First-principles data

| Compound | Space group | Method | Electron count per formula unit in the interstitial region |
|---|---|---|---|
| Sr$_{12}$Ga$_{6}$Al | Im$\bar{3}$ | r2SCAN | 1.39 |